Calculated properties

Task: estimate the r2SCAN meta-GGA result for TaS in P-6m2.
Answer: computed band gap 0.00 eV

Q: What does r2SCAN meta-GGA give for Ni17AgSn4Se4 in P4mm?
A: The mean atomic volume is 14.0 Å^3/atom.